Simulation summary

* dissociation of aqueous [Fe(OH)(H₂O)₅]²⁺ into [Fe(OH)₂(H₂O)₄]⁺ and H⁺: ωB97M-V/SMD//B3LYP-D4 with no outer waters and a literature proton hydration energy (remark: this method missed its lab check; the method's mean absolute error on like measurements is 4.1 log units) pKa (25 °C) -0.2, ΔG°_rxn(25 °C) -1.2 kJ/mol
* aqueous equilibrium C10H18N2O8²⁺ ⇌ C10H17N2O8⁺ + H⁺, ligand, in any protonation state: ethylenediaminetetraacetate: ωB97M-V/SMD//B3LYP-D4 with 12 explicit outer waters (remark: the method's mean absolute error on like measurements is 1.1 log units) pKa (25 °C) -1.5, ΔG°_rxn(25 °C) -8.5 kJ/mol
* acid dissociation [Si(C₂O₄)₂(H₂O)₂] ⇌ [Si(C₂O₄)₂(OH)(H₂O)]⁻ + H⁺ in water, ligand, in any protonation state: oxalate: ωB97M-V/SMD//B3LYP-D4 with no outer waters and a literature proton hydration energy (remark: this method missed its lab check; the method's mean absolute error on like measurements is 4.1 log units) pKa (25 °C) -10.7, ΔG°_rxn(25 °C) -61.1 kJ/mol
* ionic dissociation of C₃H₆O₃ in liquid H2O yielding C₃H₅O₃⁻ + H⁺, ligand, in any protonation state: L-lactate: r²SCAN-D4/SMD//B3LYP-D4 with no outer waters and a literature proton hydration energy (remark: the same calculation in ωB97M-V/SMD missed its lab check; the method's mean absolute error on like measurements is 3.4 log units) pKa (25 °C) 5.1
* ionization equilibrium [Co(HSO₄)(H₂O)₅]⁺ ⇌ H⁺ + [Co(SO₄)(H₂O)₅] in aqueous media, ligand, in any protonation state: sulfate: ωB97M-V/SMD//B3LYP-D4 with no outer waters and a literature proton hydration energy (remark: this method missed its lab check; the method's mean absolute error on like measurements is 4.1 log units) pKa (25 °C) -3.8, ΔG°_rxn(25 °C) -21.8 kJ/mol
* acid dissociation [NbOF₂(OH)(H₂O)₂] ⇌ [NbOF₂(OH)₂(H₂O)]⁻ + H⁺ in water: DLPNO-CCSD(T)/CBS//B3LYP-D4 plus ωB97M-V/SMD solvation with no outer waters and a literature proton hydration energy (remark: the same calculation in ωB97M-V/SMD missed its lab check; the method's mean absolute error on like measurements is 4.4 log units) pKa (25 °C) 5.6
* the aqueous equilibrium [Ru(HSO4)(H2O)5]²⁺ ⇌ [Ru(SO4)(H2O)5]⁺ + H⁺, ligand, in any protonation state: sulfate: ωB97M-V/SMD//B3LYP-D4 with no outer waters and a literature proton hydration energy (remark: this method missed its lab check; the method's mean absolute error on like measurements is 4.1 log units) pKa (25 °C) -11.8, ΔG°_rxn(25 °C) -67.1 kJ/mol
* dissociation of [Cr(C₆H₅N₃)(H₂O)₅]³⁺ into [Cr(C₆H₅N₃)(OH)(H₂O)₄]²⁺ and H⁺ in water, ligand, in any protonation state: benzotriazole: ωB97M-V/SMD//B3LYP-D4 with 12 explicit outer waters (remark: this method missed its lab check; the method's mean absolute error on like measurements is 1.6 log units) pKa (25 °C) 3.0, ΔG°_rxn(25 °C) 17.1 kJ/mol